DFT results

Calculations on Cs2TcCl4F2 in C2/m with r2SCAN+rVV10 yield a heat of formation of -2.1 eV atom⁻¹.
With r2SCAN meta-GGA, we obtain for Mo3Cr3B4 in Amm2 a heat of formation of -0.4 eV atom⁻¹.
Calculations on Sr6In5Al in Cmmm with r2SCAN meta-GGA yield a heat of formation of -0.5 eV atom⁻¹.
With r2SCAN+rVV10, we obtain for K3Pr3S8U in R-3m a heat of formation of -2.0 eV atom⁻¹.
Calculations on I8Pb3Rb2 in C2/m with r2SCAN+rVV10 yield a heat of formation of -1.0 eV atom⁻¹.
Calculations on Br2EuF2Sr in P4mm with r2SCAN+rVV10 yield a heat of formation of -3.4 eV atom⁻¹.
With r2SCAN meta-GGA, we obtain for HfK4O4 in P-1 a heat of formation of -2.3 eV atom⁻¹.
Calculations on ErF4Li in I4_1/a with r2SCAN meta-GGA yield a heat of formation of -4.1 eV atom⁻¹.
Calculations on BaBr6MgRb2 in P2_1/c with r2SCAN+rVV10 yield a heat of formation of -2.0 eV atom⁻¹.
Calculations on C7H14Cl2N6OS2 in P-1 with r2SCAN+rVV10 yield a heat of formation of -0.2 eV atom⁻¹.
Calculations on AgAu2Sc4Zn in R-3m with r2SCAN meta-GGA yield a heat of formation of -0.6 eV atom⁻¹.
With r2SCAN meta-GGA, we obtain for Ca2Ga3PdZn4 in P-4m2 a heat of formation of -0.4 eV atom⁻¹.
Calculations on Ir2Te4Zn in Fd-3m with r2SCAN+rVV10 yield a heat of formation of -0.3 eV atom⁻¹.
Calculations on NaH4I in Immm with r2SCAN+rVV10 yield a heat of formation of -0.4 eV atom⁻¹.
With r2SCAN meta-GGA, we obtain for Mo2RhTi5 in Pbam a heat of formation of -0.3 eV atom⁻¹.
Calculations on AsCrPd5 in P4/mmm with r2SCAN meta-GGA yield a heat of formation of -0.3 eV atom⁻¹.
Calculations on CaZnOSe in P63mc with r2SCAN meta-GGA yield a heat of formation of -2.0 eV atom⁻¹.
With r2SCAN+rVV10, we obtain for CaSe4ThTl2 in P2/m a heat of formation of -1.5 eV atom⁻¹.
With r2SCAN meta-GGA, we obtain for CsRhS3Ti in P2_1/m a heat of formation of -1.2 eV atom⁻¹.
Calculations on Nb3PSe3 in P6_3/m with r2SCAN meta-GGA yield a heat of formation of -1.1 eV atom⁻¹.
With r2SCAN+U, we obtain for K2NiF5 in P4/mmm a heat of formation of -2.6 eV atom⁻¹.
With r2SCAN meta-GGA, we obtain for AcAsCuH in P3m1 a heat of formation of -1.0 eV atom⁻¹.
Calculations on AuCTi2 in Cmcm with r2SCAN meta-GGA yield a heat of formation of -0.8 eV atom⁻¹.
With r2SCAN+U+rVV10, we obtain for ClI3Mn2 in C2/m a heat of formation of -1.0 eV atom⁻¹.
With r2SCAN+rVV10, we obtain for CuInSe4Sn in I-4 a heat of formation of -0.5 eV atom⁻¹.
With r2SCAN meta-GGA, we obtain for AlIr5Sc6 in Immm a heat of formation of -1.0 eV atom⁻¹.
With r2SCAN meta-GGA, we obtain for IrLa8Ni2 in C2/m a heat of formation of -0.3 eV atom⁻¹.
Calculations on C17H15BrO2 in P2_1 with r2SCAN+rVV10 yield a heat of formation of -0.1 eV atom⁻¹.
With r2SCAN+rVV10, we obtain for MnNa2Pa2Se6 in C2/m a heat of formation of -1.4 eV atom⁻¹.
With r2SCAN meta-GGA, we obtain for InMg2Sn3 in P4/mmm a heat of formation of 0.0 eV atom⁻¹.
Calculations on Sn3SrTe4 in Cmmm with r2SCAN+rVV10 yield a heat of formation of -0.7 eV atom⁻¹.
Calculations on BaO8P2Te in R32 with r2SCAN meta-GGA yield a heat of formation of -2.3 eV atom⁻¹.